Calculated properties

crystal, symmetry, system, theory, remark, result
CsAgBr₂, Cmcm, -, optB86b-vdW, -, total magnetic moment per atom 0.00 Bohr magnetons per atom
KNbCl6, Cc, -, HSE06, -, calculated smallest direct gap 3.35 eV
SrMn₂SiP, P4/mmm, -, PBE, -, total magnetic moment per atom 0.00 Bohr magnetons per atom
Bi₂AlS₂Cl₅, P1̄, -, r2SCAN+D4, -, formation energy per atom -1.21 eV atom⁻¹
Ba₁₀Tb₆O₁₅I₈, Pmmm, -, HSE06, 4f levels left out, calculated band gap 4.10 eV
Al2CrV2O11, Cm, element: Li, r2SCAN, -, calculated E_g after Li filling 0.12 eV
VCrBe₄, F4̄3m, -, r2SCAN, -, total magnetic moment per atom 0.12 Bohr magnetons per atom
NbMoI8, Cc, -, r2SCAN+rVV10, -, formation energy per atom -0.39 eV atom⁻¹
TaReGe, Ima2, -, r2SCAN, -, theoretical density 15.62 g cm⁻³; ΔE vs. competing phases 116 meV/atom; cohesive energy (E_coh) 6.68 eV atom⁻¹; N(E_F) 0.32 per eV per atom
SrPdSb, Pnma, -, r2SCAN, -, total magnetic moment per atom 0.00 Bohr magnetons per atom
La₂GeTe, R3̄m, -, r2SCAN+rVV10, -, formation energy per atom -1.49 eV atom⁻¹
Na₂Be₄SiAs₂, I4/mmm, -, HSEsol, -, calculated smallest direct gap 0.25 eV; theoretical density 3.14 g cm⁻³; ΔE vs. competing phases 90 meV/atom
Ni₃SiC, Pm3̄m, -, r2SCAN, -, theoretical density 6.94 g cm⁻³; ΔE vs. competing phases 456 meV/atom; cohesive energy (E_coh) 5.14 eV atom⁻¹; N(E_F) 0.42 per eV per atom
MnNiIr2, P-6m2, -, r2SCAN, -, mean atomic volume 13.2 Å3/atom
Co5Ni, P-3m1, -, r2SCAN, -, mean atomic volume 10.9 Å3/atom
TiOF, Pna2₁, -, r2SCAN+U, the magnetic order is undecided, total magnetic moment per atom 0.33 Bohr magnetons per atom
BNI, P2₁/c, -, HSE06, -, calculated smallest direct gap 1.47 eV; calculated band gap including spin-orbit coupling 1.33 eV
C₃O₃N₃Cl₃, R32, -, HSE06, -, calculated band gap 4.92 eV
RbLuCl₄, P2/c, -, r2SCAN+rVV10, -, theoretical density 3.62 g cm⁻³; ΔE vs. competing phases 45 meV/atom; cohesive energy (E_coh) 4.30 eV atom⁻¹
TlBiTe₂, R3̄m, -, HSEsol, -, mean atomic volume 33.9 Å3/atom
GdLuOsPt, F4̄3m, -, r2SCAN, -, theoretical density 15.00 g cm⁻³; ΔE vs. competing phases 169 meV/atom; cohesive energy (E_coh) 6.21 eV atom⁻¹; N(E_F) 0.28 per eV per atom
LiCu₂F₆, C2, -, r2SCAN, -, highest magnetic moment on any atom 1.08 μ_B; volume magnetization μ_0M 0.00 T
Cs₄PdPb₄, I4̄, start: r²SCAN, GW (G0W0@r2SCAN), -, calculated band gap 0.63 eV
KNa(NO3)2, Pc, -, r2SCANh, -, calculated smallest direct gap 4.77 eV; theoretical density 2.23 g cm⁻³; ΔE vs. competing phases 25 meV/atom
Li₅AlSi₂, P6̄m2, -, PBE, -, formation energy per atom -0.17 eV atom⁻¹
Mn₄AsBr₅, C2, -, r2SCAN+U+rVV10, -, theoretical density 4.51 g cm⁻³; ΔE vs. competing phases 59 meV/atom
Cs₄Pd₃Pt₂, P6₃/mmc, -, r2SCAN, -, mean atomic volume 33.4 Å3/atom
tetragonal CaWO₄, -, -, HSE06, -, calculated band gap 5.83 eV
GdMgAu, P6̄2m, -, PBE, -, highest magnetic moment on any atom 7.01 μ_B; volume magnetization μ_0M 0.00 T; absolute DOS spin polarization at E_F 0.0 %; energy change from FM to the most stable non-FM ordering -8 meV per magnetic atom
NaHSe, P3₁12, -, r2SCAN, -, bulk modulus B_0 16 GPa
RbKAuSb, Pmmn, -, r2SCAN+rVV10, -, mean atomic volume 34.7 Å3/atom
Li2NiSi3, P63/mmc, -, r2SCAN, -, theoretical density 3.28 g cm⁻³; ΔE vs. competing phases -11 meV/atom; cohesive energy (E_coh) 3.98 eV atom⁻¹; N(E_F) 0.13 per eV per atom